Calculated properties

| Formula | System | Functional | Remark | Ti 2p3/2 core-level binding energy relative to E$_F$ (calibrated against one experimental peak) [eV] |
|---|---|---|---|---|
| clean TiN(100) surface | surface Ti atom (bonded to 5 N, and to Cl of the adsorbate; 0.1 Å below the adsorbate-free surface's top heavy atom; one of 2 alike) beside intact adsorbed SiH2Cl2, surface coverage 0.86 nm⁻² | PBEsol ΔSCF on r2SCAN+rVV10 geometries | its lab check passed, but had no case like this; its calibration, in a metal, may not carry over; at best metastable, as a reacted form is lower | 454.74 |